Simulation summary

r²SCAN+rVV10 predicts that C<sub>2</sub>H<sub>6</sub> on hydroxylated β-Ga<sub>2</sub>O<sub>3</sub>(010) (5.8 terminal and 5.8 bridging OH per nm²) (coverage 0.73 per nm², intact) has a shortest nonbonded distance from adsorbate H to surface Ga of 3.06 Å, a largest change in C-H bond length on adsorption of 0.005 Å and a largest change in C-C bond length on adsorption of 0.001 Å.